First-principles data

Pd8Mn2Ta [C2/m] by r2SCAN -> mean Bader charge (Ta) 1.65 e, mean Bader charge (Mn) 0.87 e, mean Bader charge (Pd) -0.42 e
In2Au3 [P-3m1] by r2SCAN -> states at the Fermi level per eV per atom of its element (Au 5d) 0.070, states at the Fermi level per eV per atom of its element (In 5s) 0.10, states at the Fermi level per eV per atom of its element (In 5p) 0.30
AlAu2Mg3Y3 [P-62m] by r2SCAN -> electrons per atom (filled shells, Y 4d) 2.3, band centre from the Fermi level (filled shells, Y 4d) -1.94 eV, electrons per atom (filled shells, Au 5d) 9.6, band centre from the Fermi level (filled shells, Au 5d) -5.05 eV, electrons per atom (filled shells, Al 3p) 3.3, band centre from the Fermi level (filled shells, Al 3p) -2.04 eV
PdNiO3 [C2/c] by r²SCAN+U (remark: elastically unstable) -> elastic constant (C44) 65.4 GPa, elastic constant (C55) 42.8 GPa, elastic constant (C66) -17.7 GPa, elastic constant (C15) 17.4 GPa, elastic constant (C25) 25.7 GPa, elastic constant (C35) 22.9 GPa